monoclinic VMoF₈ (space group P2₁/c) was studied in r2SCAN+U+rVV10 (remark: the magnetic order is undecided), where its largest atomic magnetic moment equals 1.38 μ_B, its Js equals 0.00 T and its lowest energy among non-FM spin configurations, referenced to FM equals 0.0 meV per magnetic atom. Within r²SCAN, rhombohedral UZrMo₄ (space group R3m) is found to have a largest atomic magnetic moment of 2.03 μ_B, a Js of 0.00 T, a magnitude of the spin polarisation of the Fermi-level density of states of 0.00 % and a lowest energy among non-FM spin configurations, referenced to FM of -6 meV per magnetic atom. Within r²SCAN, monoclinic Sc₃B₄C (space group C2/m) is found to have a crystallographic density Dx of 3.73 g cm⁻³, a signed distance to the hull of all other phases (positive above) of 38 meV per atom, a crystal binding energy relative to isolated atoms of 6.34 eV/atom and a total density of states (TDOS) at EF of 0.29 per eV per atom. Within r2SCAN+rVV10, hexagonal LaMg₂MnP₃ (space group P6₃/mmc) is found to have a mean atomic volume of 23 Å³ per atom.